Calculated properties

With r²SCAN+U, we obtain for Cu3V4O12 in Im-3 a principal EFG component V$_{zz}$ at the Cu site of -9.37 ×10²¹ V/m², an EFG asymmetry parameter η at the Cu site of 0.02, a magnitude of C$_{Q}$(Cu) of 49.9 MHz, a highest NQR transition frequency for Cu of 24.9 MHz, a principal EFG component V$_{zz}$ at the V site of 1.35 ×10²¹ V/m² and an EFG asymmetry parameter η at the V site of 0.00.
Calculations on tetragonal Bi$_{4}$TiHf in I422, tetragonal with r²SCAN+rVV10 yield a principal EFG component V$_{zz}$ at the Hf site of -11.0 ×10²¹ V/m², an EFG asymmetry parameter η at the Hf site of 0.00, a magnitude of C$_{Q}$(Hf) of 895 MHz, a highest NQR transition frequency for Hf of 192 MHz, a principal EFG component V$_{zz}$ at the Ti site of -3.56 ×10²¹ V/m² and an EFG asymmetry parameter η at the Ti site of 0.00.
Calculations on monoclinic C$_{19}$H$_{13}$BrO$_{2}$ in P2$_{1}$, monoclinic with r²SCAN+rVV10 yield a principal EFG component V$_{zz}$ at the Br site of 75.7 ×10²¹ V/m², an EFG asymmetry parameter η at the Br site of 0.06, a magnitude of C$_{Q}$(Br) of 565 MHz and a highest NQR transition frequency for Br of 283 MHz.
Calculations on TaNbMn2 in P4/mmm with DFT-r2SCAN yield a principal EFG component V$_{zz}$ at the Ta site of 0.45 ×10²¹ V/m², an EFG asymmetry parameter η at the Ta site of 0.00, a magnitude of C$_{Q}$(Ta) of 34.3 MHz, a highest NQR transition frequency for Ta of 7.36 MHz, a principal EFG component V$_{zz}$ at the Nb site of -0.18 ×10²¹ V/m² and an EFG asymmetry parameter η at the Nb site of 0.00.
With DFT-r2SCAN, we obtain for rhombohedral Al$_{2}$Zn$_{15}$La$_{2}$ in R$\bar{3}$m, rhombohedral a principal EFG component V$_{zz}$ at the Al site of -1.93 ×10²¹ V/m², an EFG asymmetry parameter η at the Al site of 0.00, a magnitude of C$_{Q}$(Al) of 6.84 MHz and a highest NQR transition frequency for Al of 2.05 MHz.
With DFT-r2SCAN, we obtain for triclinic Fr$_{2}$In$_{2}$Te$_{6}$O$_{16}$ in P$\bar{1}$, triclinic a principal EFG component V$_{zz}$ at the Fr site of -11.2 ×10²¹ V/m² and an EFG asymmetry parameter η at the Fr site of 0.89.
With r²SCAN+rVV10, we obtain for orthorhombic CuLaBaTeSe$_{2}$ in Cmcm, orthorhombic a principal EFG component V$_{zz}$ at the Te site of -13.9 ×10²¹ V/m², an EFG asymmetry parameter η at the Te site of 0.65, a principal EFG component V$_{zz}$ at the Se site of 11.2 ×10²¹ V/m² and an EFG asymmetry parameter η at the Se site of 0.04.
With r²SCAN+rVV10, we obtain for RbKAg2Br4 in I222 a principal EFG component V$_{zz}$ at the Rb site of 1.67 ×10²¹ V/m², an EFG asymmetry parameter η at the Rb site of 0.21, a magnitude of C$_{Q}$(Rb) of 5.40 MHz, a highest NQR transition frequency for Rb of 2.72 MHz, a principal EFG component V$_{zz}$ at the K site of 0.72 ×10²¹ V/m² and an EFG asymmetry parameter η at the K site of 0.62.
Calculations on tetragonal In$_{2}$ZnAg$_{6}$ in P4$_{2}$/mnm, tetragonal with DFT-r2SCAN yield a principal EFG component V$_{zz}$ at the Zn site of 1.03 ×10²¹ V/m², an EFG asymmetry parameter η at the Zn site of 0.77, a magnitude of C$_{Q}$(Zn) of 3.04 MHz, a highest NQR transition frequency for Zn of 0.836 MHz, a principal EFG component V$_{zz}$ at the In site of -2.61 ×10²¹ V/m² and an EFG asymmetry parameter η at the In site of 0.38.
With DFT-r2SCAN, we obtain for orthorhombic K$_{2}$RbH$_{3}$ in Immm, orthorhombic a principal EFG component V$_{zz}$ at the Rb site of 1.72 ×10²¹ V/m², an EFG asymmetry parameter η at the Rb site of 0.45, a magnitude of C$_{Q}$(Rb) of 5.55 MHz, a highest NQR transition frequency for Rb of 2.87 MHz, a principal EFG component V$_{zz}$ at the K site of -0.39 ×10²¹ V/m² and an EFG asymmetry parameter η at the K site of 0.95.
With r²SCAN+U, we obtain for monoclinic V$_{2}$MnSrNa$_{2}$O$_{8}$ in P2$_{1}$/c, monoclinic a principal EFG component V$_{zz}$ at the Sr site of 4.81 ×10²¹ V/m², an EFG asymmetry parameter η at the Sr site of 0.18, a magnitude of C$_{Q}$(Sr) of 35.5 MHz and a highest NQR transition frequency for Sr of 5.90 MHz.
Calculations on triclinic C$_{20}$H$_{20}$N$_{6}$O$_{8}$Zn in P$\bar{1}$, triclinic with r²SCAN+rVV10 yield a principal EFG component V$_{zz}$ at the Zn site of -3.61 ×10²¹ V/m², an EFG asymmetry parameter η at the Zn site of 0.87, a magnitude of C$_{Q}$(Zn) of 10.7 MHz and a highest NQR transition frequency for Zn of 2.88 MHz.
Calculations on triclinic UK$_{2}$BrCl$_{6}$ in P1, triclinic with r²SCAN+U yield a principal EFG component V$_{zz}$ at the Br site of -3.75 ×10²¹ V/m², an EFG asymmetry parameter η at the Br site of 0.85, a magnitude of C$_{Q}$(Br) of 28.0 MHz and a highest NQR transition frequency for Br of 15.6 MHz.
With DFT-r2SCAN, we obtain for hexagonal Ni$_{5}$Y in P6/mmm, hexagonal a principal EFG component V$_{zz}$ at the Y site of 6.86 ×10²¹ V/m² and an EFG asymmetry parameter η at the Y site of 0.00.
With DFT-r2SCAN, we obtain for orthorhombic InYBa$_{2}$O$_{5}$ in Cmc2$_{1}$, orthorhombic a principal EFG component V$_{zz}$ at the Y site of 8.56 ×10²¹ V/m², an EFG asymmetry parameter η at the Y site of 0.61, a principal EFG component V$_{zz}$ at the In site of 6.52 ×10²¹ V/m², an EFG asymmetry parameter η at the In site of 0.76, a magnitude of C$_{Q}$(In) of 122 MHz and a highest NQR transition frequency for In of 19.3 MHz.
With DFT-r2SCAN, we obtain for orthorhombic Sn$_{4}$Ca$_{4}$Sr$_{3}$ in Immm, orthorhombic a principal EFG component V$_{zz}$ at the Ca site of -1.37 ×10²¹ V/m², an EFG asymmetry parameter η at the Ca site of 0.91, a magnitude of C$_{Q}$(Ca) of 1.35 MHz and a highest NQR transition frequency for Ca of 0.264 MHz.
With r²SCAN+U, we obtain for trigonal FeAcTeO$_{6}$ in P$\bar{3}$1c, trigonal a principal EFG component V$_{zz}$ at the Fe site of 2.01 ×10²¹ V/m², an EFG asymmetry parameter η at the Fe site of 0.01, a principal EFG component V$_{zz}$ at the Ac site of -23.2 ×10²¹ V/m², an EFG asymmetry parameter η at the Ac site of 0.00, a principal EFG component V$_{zz}$ at the Te site of 0.84 ×10²¹ V/m² and an EFG asymmetry parameter η at the Te site of 0.00.
Calculations on ZnCr3O(PO4)3 in P21/m with r²SCAN+U yield a principal EFG component V$_{zz}$ at the Zn site of -1.42 ×10²¹ V/m², an EFG asymmetry parameter η at the Zn site of 0.34, a magnitude of C$_{Q}$(Zn) of 4.19 MHz and a highest NQR transition frequency for Zn of 1.23 MHz.
Calculations on MgTi2CoIr2Al2 in P-4m2 with DFT-r2SCAN yield a principal EFG component V$_{zz}$ at the Mg site of 0.22 ×10²¹ V/m², an EFG asymmetry parameter η at the Mg site of 0.00, a magnitude of C$_{Q}$(Mg) of 1.04 MHz, a highest NQR transition frequency for Mg of 0.312 MHz, a principal EFG component V$_{zz}$ at the Ti site of -1.26 ×10²¹ V/m² and an EFG asymmetry parameter η at the Ti site of 0.76.
Calculations on orthorhombic PbAgLiI$_{4}$ in Imma, orthorhombic with r²SCAN+rVV10 yield a principal EFG component V$_{zz}$ at the Li site of 0.035 ×10²¹ V/m², an EFG asymmetry parameter η at the Li site of 0.25, a magnitude of C$_{Q}$(Li) of 0.034 MHz, a highest NQR transition frequency for Li of 0.017 MHz, a principal EFG component V$_{zz}$ at the Ag site of -4.47 ×10²¹ V/m² and an EFG asymmetry parameter η at the Ag site of 0.64.
Calculations on hexagonal Al$_{3}$ZnPa$_{2}$ in P6$_{3}$/mmc, hexagonal with DFT-r2SCAN yield a principal EFG component V$_{zz}$ at the Zn site of 1.76 ×10²¹ V/m², an EFG asymmetry parameter η at the Zn site of 0.00, a magnitude of C$_{Q}$(Zn) of 5.19 MHz, a highest NQR transition frequency for Zn of 1.56 MHz, a principal EFG component V$_{zz}$ at the Al site of 1.90 ×10²¹ V/m² and an EFG asymmetry parameter η at the Al site of 0.25.
With DFT-r2SCAN, we obtain for hexagonal Al$_{3}$Zn$_{2}$Ba in P6/mmm, hexagonal a principal EFG component V$_{zz}$ at the Ba site of 3.88 ×10²¹ V/m², an EFG asymmetry parameter η at the Ba site of 0.00, a magnitude of C$_{Q}$(Ba) of 22.1 MHz, a highest NQR transition frequency for Ba of 11.1 MHz, a principal EFG component V$_{zz}$ at the Zn site of -4.51 ×10²¹ V/m² and an EFG asymmetry parameter η at the Zn site of 0.00.
Calculations on orthorhombic CuCaO$_{2}$ in Cmmm, orthorhombic with DFT-r2SCAN yield a principal EFG component V$_{zz}$ at the Ca site of -1.16 ×10²¹ V/m², an EFG asymmetry parameter η at the Ca site of 0.97, a magnitude of C$_{Q}$(Ca) of 1.15 MHz, a highest NQR transition frequency for Ca of 0.220 MHz, a principal EFG component V$_{zz}$ at the Cu site of 0.56 ×10²¹ V/m² and an EFG asymmetry parameter η at the Cu site of 0.07.
Calculations on RhPdGa in I4mm with DFT-r2SCAN yield a principal EFG component V$_{zz}$ at the Ga site of -1.16 ×10²¹ V/m², an EFG asymmetry parameter η at the Ga site of 0.00, a magnitude of C$_{Q}$(Ga) of 4.80 MHz and a highest NQR transition frequency for Ga of 2.40 MHz.